Computed values

At the HSE06+D3 level, BaZnTe2O7 (#40) shows a theoretical electronic band gap of 3.79 eV.
According to HSE06+D3, SiSe15O32 (#8) has a theoretical electronic band gap of 4.39 eV.